Simulation summary

Crystal  Space group  Case  Functional  Remark  Result
β-Si₃N₄(0001) functionalized with NH₂ at 6.0/nm² and NH at 6.0/nm²  -  band of the bend of NH bonded to two Si (the higher in wavenumber of 2 such; one mode per cell) at the reacting site before the step N-H* + Ru(EtCp)(dmpd) → N-Ru(EtCp)* + Hdmpd (dmpd = 2,4-dimethylpentadienyl), cell covering 1.5 square nanometres  r2SCAN+rVV10  such values missed their lab check in r2SCAN+rVV10  ω_harm 1213 1/cm; harmonic frequency with H replaced by D 1017 1/cm
an O vacancy near the interface of amorphous HfO2 on amorphous SiO2  -  1.4 Å into the amorphous SiO2 from interface 2, total charge +1, reaction: H in the O vacancy → the vacancy + H on a nearby anion  DFT-HSE06  one path at one site in one model; an end point may not be fully relaxed; may include a change elsewhere in the stack; more than one step, with one saddle converged; the reactants have a lower arrangement; not checked against measurements  forward activation energy 3.08 eV
m-ZrO₂(-111) fluorinated to 18.0 F per nm²  -  reaction Zr(OH)3* + F* + H2O(g) → Zr(OH)4* + HF(g) at a top Zr atom (originally bonded to 6 F; already out on the surface, 6.4 Å from its lattice site), 1.33 nm² supercell with the surface rebuilt  rev-vdW-DF2//r2SCAN+rVV10  not checked against measurements; a state may be metastable; includes a rearrangement of the surface; the surface has many rebuilt forms, and lower ones may exist; the surface is metastable, as it has a lower form  ΔE of ligand uptake 0.04 eV
a-InGaZnO (In:Ga:Zn = 5:1:3)  -  In atom (bonded to 6 O; 3.02 Å from the defect) at interstitial H (charge +1; as a hydroxyl; nearest metals Zn at 2.6 Å, In at 2.6 Å, In at 2.7 Å, In at 2.7 Å and In at 2.8 Å)  DFT-r2SCAN  such values missed their lab check, which had only other elements; a learned potential made the glass  ¹¹⁵In NMR quadrupolar coupling parameter C_Q 141 MHz; quadrupolar asymmetry parameter ηQ 0.26
rutile germanium(IV) oxide  P4₂/mnm, tetragonal  As-H pair (As(Ge)–Hᵢ), charge +1, spin 1/2, about C1 symmetry, nucleus: O with 2 Ge at 1.86 to 1.93 Å and 1 As at 1.91 Å, 1.91 Å from the atom with the most spin  DD-PBE0 on HSE06 geometries  this charge is never the stable one  a_iso(¹⁷O) -98.0 MHz; axial component of the ¹⁷O hyperfine tensor, (A∥ − A_iso)/2 -18.3 MHz; oxygen-17 quadrupole coupling constant (QCC) 8.39 MHz; local spin population from Voronoi analysis 0.109 electrons
Pca2₁ HfO₂ with 12.5% Y on cation sites and compensating vacancies on 3.12% of O sites, dopants filling adjacent cation planes perpendicular to the b axis in turn  -  crossing pathway (O through the cation planes, via Pbcm), uniform ferroelectric switching in a Hf₂₈Y₄O₆₂ supercell at zero stress  HSE06 on r2SCAN+rVV10 geometries  not checked against measurements  activation barrier for ferroelectric switching 188.9 meV per formula unit
the reaction SiI3N(CH3)2* → N(CH3)2* + SiI3* on Si-terminated HfSi(210) (axes b < c < a)  -  -  RPBE//rev-vdW-DF2  not checked against measurements; an adsorbate has partly split  ΔE_rxn (species adsorbed separately) -0.59 eV
reaction Al(CH3CH(CH2)CH3)I* → AlI* + CH3CH(CH2)CH3* on Al/Cu-terminated η2-CuAl(001) (axes b < c < a)  -  -  RPBE//rev-vdW-DF2  this method puts whole depositions too far uphill  ΔE_rxn (species adsorbed separately) -0.02 eV
pristine (010) facet of Pnma NiSi (smallest lattice constant b)  -  Ti atom (in I2Ti; bonded to 2 I, and to 3 Si and 3 Ni of the surface) of reacted TiI4 (split into I2Ti (on Ni and Si), I (on Si) and I (on Ni)), adsorbed at an areal density of 0.89/nm²  r2SCAN ΔSCF on r2SCAN+rVV10 geometries  not checked against measurements; the thin slab distorts; the surface is metastable, as it has a lower form; other products may be lower; less sure for a transition metal in a compound  core-level Ti 2p3/2 binding-energy shift (relative to Ti bonded to 4 I in gaseous titanium tetraiodide, after adding the adsorbate-free surface's work function) -4.23 eV; initial-state part of the Ti 2p3/2 shift (relative to Ti bonded to 4 I in gaseous titanium tetraiodide, after adding the adsorbate-free surface's work function) -1.70 eV; final-state (screening) part of the Ti 2p3/2 shift (relative to Ti bonded to 4 I in gaseous titanium tetraiodide, after adding the adsorbate-free surface's work function) -2.53 eV
MoI₄(a) → MoI₃(a) + I(a) on the Mo(110) surface with a preadsorbed silicon density of 10.7 atoms/nm²  -  1.12 nm² of surface per periodic cell  r2SCAN+rVV10//rev-vdW-DF2  the same calculation in rev-vdW-DF2 missed its lab check on clean surfaces' barriers; an adsorbed state may be short-lived  Ea from the adsorbed reactant 0.02 eV
aqueous conversion of [Ce(C6H8N3O2)(H2O)7]²⁺ (tricapped trigonal prismatic, doublet, ligand bound by 1 amine N and 1 carboxyl O, protonated at ring N) to [Ce(C6H8N3O2)(H2O)6]²⁺ (tricapped trigonal prismatic, doublet, ligand bound by 1 amine N, 1 carboxyl O and 1 ring N, protonated at ring N)  -  balanced by liquid water; ligand, in any protonation state: L-histidinate  ωB97M-V/SMD//B3LYP-D4 with 12 explicit outer waters and a learned potential's vibrations  not checked against measurements; unsure by about 10 kJ/mol  ΔG°(25 °C) 16.0 kJ/mol
MgO (magnesium monoxide)  -  B-N pair (B(Mg)–N(O)), charge 0, atom: B with 1 N at 1.41 Å, 2 O at 1.47 Å and 3 Mg at 2.35 to 2.45 Å, part of the defect  r2SCAN ΔSCF  such values missed their lab check, which had only other elements  B 1s core-level binding energy shift relative to substitutional B on the Mg site in charge state +1 -1.98 eV; B 1s initial-state CLS vs. B_Mg (q = +1) -1.63 eV; B 1s XPS shift due to final-state effects (referenced to boron substituting for magnesium in the +1 charge state) -0.35 eV